With rev-vdW-DF2, we obtain for the fragmentation of surface-bound SiI3CH3 into CH3 and SiI3 adsorbates on ZrSi2(021) (Si as the terminating layer, unit cell edges c < a < b) (remark: this method missed its lab check; the path may rise further; only an estimate, as no saddle converged; further bonds break past the saddle) a reaction barrier measured from the adsorbed reactant of 0.13 eV and a transition-state energy relative to the gas-phase reactant of -0.69 eV.
With rev-vdW-DF2, we obtain for the reaction Al(C2H5)2(EtCp)* → Al(C2H5)(EtCp)* + C2H5* on Al/Ru-terminated RuAl(110) (remark: this method missed its lab check; an adsorbate's ring lies on the surface, and has nearly left its metal) a reaction barrier measured from the adsorbed reactant of 0.10 eV.
With optB88-vdW//rev-vdW-DF2, we obtain for the reaction Pt(MeCp)(CH3)2* → Pt(MeCp)(CH3)* + CH3* on Si-terminated PtSi(011) (axes b < a < c) (remark: the same calculation in rev-vdW-DF2 missed its lab check) a reaction barrier measured from the adsorbed reactant of 0.63 eV.
With r2SCAN+rVV10//rev-vdW-DF2, we obtain for the reaction Al(N(CH3)2)3* → Al(N(CH3)2)2* + N(CH3)2* on Al-terminated D023-ZrAl3(110) (remark: the same calculation in rev-vdW-DF2 missed its lab check) a reaction barrier measured from the adsorbed reactant of 0.62 eV and a transition-state energy relative to the gas-phase reactant of -2.45 eV.
With RPBE//rev-vdW-DF2, we obtain for SiH3SiH2* + SiH3* formation from Si3H8* on the (210) plane of HfSi with a terminating Si layer (unit cell edges b < c < a) (remark: an adsorbate has partly split) a reaction barrier measured from the adsorbed reactant of 0.11 eV.
Calculations on the bond scission of adsorbed CCHCH2CHCCHCHC that gives CCHCHCHCCHCHC* and H* on platinum (111) with rev-vdW-DF2 (remark: this method missed its lab check) yield a reaction barrier measured from the adsorbed reactant of 1.07 eV.
With rev-vdW-DF2, we obtain for the reaction CH* → C* + H* on Sc/Si-terminated ScSi(010) (axes c < a < b) (remark: this method missed its lab check) a reaction barrier measured from the adsorbed reactant of 1.23 eV.
With r2SCAN+rVV10//rev-vdW-DF2, we obtain for the reaction W((CH3)3CN)2(N(CH3)2)2* → W((CH3)3CN)(N(CH3)2)2* + (CH3)3CN* on W(110) (remark: the same calculation in rev-vdW-DF2 missed its lab check) a reaction barrier measured from the adsorbed reactant of 0.48 eV and a transition-state energy relative to the gas-phase reactant of -4.71 eV.
Calculations on Cl transfer from adsorbed SiCl2OCH(CH3)2 to the Si/Ti-terminated C54-TiSi2(131) surface (unit cell with a < b < c) to give SiClOCH(CH3)2* and Cl* with rev-vdW-DF2 (remark: this method missed its lab check) yield a reaction barrier measured from the adsorbed reactant of 0.01 eV.
With optB88-vdW//rev-vdW-DF2, we obtain for the reaction AlH3(N(CH3)3)* → AlH2(N(CH3)3)* + H* on Al-terminated γ-TiAl(110) precovered with 17.5 Al per nm² (A = 1.37 nm²) (remark: the same calculation in rev-vdW-DF2 missed its lab check on clean surfaces' barriers) a reaction barrier measured from the adsorbed reactant of 0.39 eV, a transition-state energy relative to the gas-phase reactant of -0.91 eV and a transition-state energy relative to that on the clean surface, both referenced to the gas phase of 0.64 eV.
Calculations on the reaction Hf(N(CH3)2)4(NH2)* → Hf(HN(CH3)2)(N(CH3)2)3(NH)* on Hf/N-terminated HfN(100) with r2SCAN+rVV10//rev-vdW-DF2 (remark: the same calculation in rev-vdW-DF2 missed its lab check) yield a reaction barrier measured from the adsorbed reactant of 1.16 eV.
Calculations on the reaction Me-amd* → CH3CNCH3* + CH3N* on Al-terminated NiAl(100) (Me-amd: N,N'-dimethylacetamidinate) with r2SCAN+rVV10//rev-vdW-DF2 (remark: the same calculation in rev-vdW-DF2 missed its lab check) yield a reaction barrier measured from the adsorbed reactant of 0.25 eV.
With RPBE//rev-vdW-DF2, we obtain for CH3CH(CH3)OH(ads) → CH3CH(CH3)O(ads) + H(ads) on Ir(111) at a CH2CHCH2 precoverage of 2.9 nm⁻² (A = 1.03 nm²) (remark: the layer rearranges into a higher form than its reference, and a lower one may exist; the reactant is unbound in this method, so this means little) a reaction barrier measured from the adsorbed reactant of 0.64 eV.
Calculations on CH3CH2I(a) → C2H5(a) + I(a) on the Ru(0001) surface with a preadsorbed fluorine density of 11.8 atoms/nm² (A = 1.02 nm²) with r2SCAN+rVV10//rev-vdW-DF2 (remark: the same calculation in rev-vdW-DF2 missed its lab check on clean surfaces' barriers; the barrier may be far too high, as the path may not begin at the reactant's lowest pose; only an estimate, as no saddle converged) yield a reaction barrier measured from the adsorbed reactant of 1.80 eV, a transition-state energy relative to the gas-phase reactant of 0.37 eV and a transition-state energy relative to that on the clean surface, both referenced to the gas phase of 1.88 eV.
Calculations on H elimination from adsorbed cyclo[C(CH3)(NCH3)N(CH3)SiH] to cyclo[C(CH3)(NCH3)N(CH3)Si]* and H* on the NiSi(010) surface terminated by both Ni and Si (axes b < a < c) with RPBE//rev-vdW-DF2 (remark: only an estimate, as no saddle converged) yield a reaction barrier measured from the adsorbed reactant of 0.18 eV.
Calculations on the decomposition of adsorbed Mo(cyclo[CCHCHCHCH]) to an adsorbed molybdenum atom and adsorbed cyclo[CCHCHCHCH] on the silicon-terminated (110) surface of Mo5Si3 with r2SCAN+rVV10//rev-vdW-DF2 (remark: the same calculation in rev-vdW-DF2 missed its lab check; a much lower path may exist; DFT didn't follow the whole path) yield a reaction barrier measured from the adsorbed reactant of 2.92 eV.